We ran HSE12 on the (11-20) surface of KTe (P63/mmc) (5.6 Å film) and found that its theoretical minimum direct band gap is 2.154 eV.

When the point defect Zn_Rh in orthorhombic Cu5Pd2Rh (Fmmm) (1 in 4) is calculated with PBEsol, the substitutional energy is -1.08 eV.

We ran r2SCAN+D3(BJ)-ATM on tetragonal CuHfTi (P4/nmm) and found that its average DOS within approximately ±0.2 eV of the Fermi level is 0.496 states/eV per atom.

We ran HSEsol on the (11-20) face of rhombohedral Cd2Hg2STe3 (R3m) (6.7 Å film) and found that its ionisation energy is 5.72 eV.

We ran PBEsol on the (10-10) face of hexagonal InPdTi (P-62m) (4.4 Å film) and found that its average DOS within approximately ±0.2 eV of the Fermi level is 1.210 states/eV per atom, its spin polarization ratio near the Fermi energy is 12.89 % and its largest on-site spin moment is 0.309 Bohr magnetons.

We ran MACE-MPA-0 (machine-learned potential) on the point defect Sr_Ba in rhombohedral AlAu6Ba2Mg (R-3m) (1 in 6) and found that its substitutional energy is 0.21 eV.

When the point defect B_C in monoclinic BaCO3 (1 in 8) is calculated with DSH (remark: doubtful), the theoretical maximum bandgap in the neighbourhood of the Fermi energy is 5.345 eV.

When the (100) face of tetragonal BiYZr (I4/mmm) (8.5 Å film) is calculated with r2SCAN, the theoretical VBM–CBM gap is 0.00 eV.